First-principles data

Calculations on K₄Cu₂Te₅ [Imm2] (element: Te) with r2SCAN, with a core hole yield a mean EB(Te 3d5/2) with the core hole included of 572.71 eV and a maximum Te 3d5/2 BE difference between sites of 1.03 eV.
Calculations on Tl9Te7 [C2/m] (element: Te) with r2SCAN, with a core hole yield a mean EB(Te 3d5/2) with the core hole included of 572.02 eV and a maximum Te 3d5/2 BE difference between sites of 1.32 eV.